DFT results

Within DFT-PBE, Li4GeS3O in Cmc21 (remark: doubtful: the cell and its end members may not have kept one structure) is found to have a Li₄GeO₄–Li₄GeS₄ mixing energy (Cmcm endmembers as reference) of 55.10 meV per atom.